Computed values

molybdenum (100) (clean starting surface, added chlorine coverage 10.1 nm⁻²), recoil ejection of Cl from the surface, topmost Cl, bonded to 2 Mo atoms of the slab, initial velocity along the outward normal, 0.79 nm² supercell, T = 0 K by r2SCAN molecular dynamics (remark: not checked against measurements) -> estimated outward kinetic energy of the ejected Cl atom after a recoil of 3.985 eV 0.19 eV, estimated outward kinetic energy of the ejected Cl atom after a recoil of 5.71 eV 1.83 eV